First-principles data

crystal & space group & system & functional & theoretical energy band gap [eV] & measured \\
\hline
wurtzite AlN & P63mc & - & PBE+D3(BJ) & 4.29 & band gap 6.28 eV (hexagonal, 0 K) \\
antifluorite potassium oxide & - & +0.8% axial strain in the [111] direction & PBEsol & 1.84 & - \\
ScInAl$_{4}$N$_{6}$ & Cm & - & revPBE & 3.11 & - \\
Cd$_{3}$CTe & Pmmm & under 4 GPa & PBE & 0.00 & - \\
SiO2 & P6422 & -2.4% biaxial strain in the (11-20) plane & PBE0@PBE & 8.27 & unstrained SiO2 (amorphous, fused silica): band gap 9.0 eV (298 K) \\
HfO2 & Pca21 & -1.5% biaxial strain in the (001) plane & PBEsol & 4.35 & unstrained HfO2 (monoclinic, P21/c): band gap 5.7 eV \\
CdInGe & F$\bar{4}$3m & - & r²SCAN & 0.00 & - \\
SnO2 & P63/mmc & - & r2SCANh & 3.32 & SnO2 (P42/mnm): band gap 3.6 eV (bulk) \\